Formula, Method, Shortest interatomic distance across the interface [Å], Interfacial dipole shift [eV]
"ThN(100) (Fm-3m)/SrO(100) (Fm-3m) interface, coincidence cell 2", r2SCAN+rVV10, 2.57, 1.59
Cmcm CaAg(010) on P63mc AlN(10-10), r2SCAN+rVV10, 2.34, -1.04